r2SCAN on HSE06 geometries predicts that B_Al–Li_Al in AlN (charge 0, spin 1, about C1 symmetry, nucleus: Al with 4 N at 1.87 to 1.91 Å, 4.57 Å from the atom with the most spin) (remark: the isotropic part lacks core polarization) has an isotropic component of the aluminum-27 hyperfine interaction of -12.1 MHz and a b(²⁷Al) = (A∥ − A_iso)/2 of 0.35 MHz.

HSE06 predicts that a Ni_i center in α-Al2O3 in R-3c (charge +1, spin 1/2, about Ci symmetry, nucleus: Al with 6 O at 1.83 to 2.03 Å, 2.81 Å from the atom with the most spin, mean of 2 alike) (remark: the isotropic part lacks core polarization) has an isotropic component of the aluminum-27 hyperfine interaction of -1.12 MHz and a b(²⁷Al) = (A∥ − A_iso)/2 of 0.86 MHz.